{"compound": "NaGe30MoTe32", "space_group": "R3m", "method": "hybrid DFT (HSE06)", "computed bandgap [eV]": 0.37}